Calculated properties

Compound, Space group, System, Theory, Remark, Result
monoclinic InAlN2, "Cm, no. 8", (001)-plane biaxial strain: +1.6%, GGA-PBEsol, -, maximum first-shell Al–neighbour separation r_max 2.007 Å; out-of-plane strain normal to (001) -1.359 %
InGaAlN3, Cmc21, at 10 GPa, GGA-PBEsol, -, maximum first-shell Al–neighbour separation r_max 1.882 Å; ΔV/V -5.074 %
orthorhombic GaAlN2, "Pmn2_1, no. 31", -, GGA-PBE, -, maximum first-shell Al–neighbour separation r_max 1.920 Å
orthorhombic Ga2Al2SbAs3, "Fmm2, no. 42", -, GGA-PBEsol, -, maximum first-shell Al–neighbour separation r_max 2.624 Å
Ga3Al3AsP5, P1, at 1.5 GPa, GGA-PBE, -, maximum first-shell Al–neighbour separation r_max 2.443 Å; ΔV/V -1.853 %
orthorhombic Ga5AlAs6, "C222, no. 21", (001)-plane biaxial strain: -1%, GGA-PBE, -, maximum first-shell Al–neighbour separation r_max 2.475 Å; out-of-plane strain normal to (001) 0.883 %
Fe2AlB2 MAB phase, -, (001)-plane biaxial strain: -0.8%, GGA-PBE, -, maximum first-shell Al–neighbour separation r_max 2.252 Å; out-of-plane strain normal to (001) 0.682 %
monoclinic Ga2AlInAsBi3, "Cm, no. 8", uniaxial strain ∥ [010]: +1%, GGA-PBEsol, -, maximum first-shell Al–neighbour separation r_max 2.834 Å; avg. transverse strain εT -0.314 %
monoclinic Al13Os4, "C2/m, no. 12", uniaxial strain ∥ [100]: -1.5%, GGA-PBE, -, maximum first-shell Al–neighbour separation r_max 3.328 Å; avg. transverse strain εT 0.366 %
monoclinic Y2Al3BN6, "Cm, no. 8", external pressure of 3 GPa, GGA-PBE, -, maximum first-shell Al–neighbour separation r_max 2.007 Å; ΔV/V -2.535 %
Ru4Cu3Al3, C2/m, +3% biaxial strain in the (001) plane, r²SCAN, doubtful: two programs disagree under PBEsol, maximum first-shell Al–neighbour separation r_max 3.064 Å
monoclinic AlGa3N2Sb2, "Cm, no. 8", external pressure of 1.5 GPa, GGA-PBEsol, -, maximum first-shell Al–neighbour separation r_max 1.925 Å; ΔV/V -3.701 %
orthorhombic La2YAl3O9, "Cmmm, no. 65", (001)-plane biaxial strain: +1%, GGA-PBE, -, maximum first-shell Al–neighbour separation r_max 1.927 Å; out-of-plane strain normal to (001) -0.712 %
monoclinic AlB7N6P2, "Pm, no. 6", external pressure of 1.5 GPa, PBE+D3(BJ), -, maximum first-shell Al–neighbour separation r_max 2.694 Å; ΔV/V -4.972 %
monoclinic Ga7AlP3As5, "Pm, no. 6", (001)-plane biaxial strain: +2%, GGA-PBEsol, -, maximum first-shell Al–neighbour separation r_max 2.471 Å; out-of-plane strain normal to (001) -0.904 %
orthorhombic Al6PAs3Sb2, "Pmm2, no. 25", uniaxial strain ∥ [010]: +2.4%, LDA, -, maximum first-shell Al–neighbour separation r_max 2.620 Å; avg. transverse strain εT -0.666 %
monoclinic Cu2InAlO4, "C2/m, no. 12", uniaxial strain ∥ [100]: -1%, GGA-PBEsol, -, maximum first-shell Al–neighbour separation r_max 1.971 Å
MoAlB MAB phase, Cmcm, at 5 GPa, r²SCAN, -, maximum first-shell Al–neighbour separation r_max 2.290 Å; ΔV/V -2.105 %
monoclinic Al6Sb5As, "Pm, no. 6", uniaxial strain ∥ [100]: +1.5%, GGA-PBEsol, -, maximum first-shell Al–neighbour separation r_max 2.720 Å; avg. transverse strain εT -0.390 %
In2AlP2Sb, Imm2, -1% biaxial strain in the (001) plane, GGA-PBEsol, -, maximum first-shell Al–neighbour separation r_max 2.615 Å; out-of-plane strain normal to (001) 1.084 %
monoclinic TaNbAl6, "C2/m, no. 12", (001)-plane biaxial strain: +2.4%, GGA-PBEsol, -, maximum first-shell Al–neighbour separation r_max 2.933 Å; out-of-plane strain normal to (001) -1.291 %
monoclinic Al6PAs5, "Pm, no. 6", (001)-plane biaxial strain: -3%, r²SCAN, -, maximum first-shell Al–neighbour separation r_max 2.452 Å; out-of-plane strain normal to (001) 1.540 %
orthorhombic Al4PAs3, "Amm2, no. 38", (001)-plane biaxial strain: -0.8%, GGA-PBEsol, -, maximum first-shell Al–neighbour separation r_max 2.458 Å; out-of-plane strain normal to (001) 0.804 %
monoclinic Ga2Al2P3As, "Pm, no. 6", (100)-plane biaxial strain: +2.4%, GGA-PBEsol, -, maximum first-shell Al–neighbour separation r_max 2.437 Å; out-of-plane strain normal to (100) -1.170 %
orthorhombic InGa2Al2P5, "Imm2, no. 44", (010)-plane biaxial strain: -2.4%, LDA, -, maximum first-shell Al–neighbour separation r_max 2.348 Å; out-of-plane strain normal to (010) 1.694 %
monoclinic Zn2InAl3O8, "Cm, no. 8", (100)-plane biaxial strain: -1.5%, GGA-PBE, -, maximum first-shell Al–neighbour separation r_max 2.026 Å; out-of-plane strain normal to (100) 1.082 %
monoclinic Co2CuAl3, "C2/m, no. 12", (001)-plane biaxial strain: -2.4%, GGA-PBE, -, maximum first-shell Al–neighbour separation r_max 2.713 Å; out-of-plane strain normal to (001) 1.867 %
monoclinic scandium orthoaluminate, "Cm, no. 8", (100)-plane biaxial strain: +0.75%, GGA-PBEsol, -, maximum first-shell Al–neighbour separation r_max 2.144 Å; out-of-plane strain normal to (100) -0.909 %
orthorhombic Ba3Al2Si2, "Immm, no. 71", (001)-plane biaxial strain: +0.5%, r²SCAN, -, maximum first-shell Al–neighbour separation r_max 2.597 Å; out-of-plane strain normal to (001) -0.326 %
orthorhombic CoNiAl2, "Cmcm, no. 63", (001)-plane biaxial strain: -1%, GGA-PBE, -, maximum first-shell Al–neighbour separation r_max 2.893 Å; out-of-plane strain normal to (001) 0.619 %
AlB5N6, Amm2, -, rev-vdW-DF2, -, maximum first-shell Al–neighbour separation r_max 1.725 Å
MgGaAlO4, Imma, -1.5% biaxial strain in the (001) plane, GGA-PBEsol, -, maximum first-shell Al–neighbour separation r_max 1.934 Å; out-of-plane strain normal to (001) 1.755 %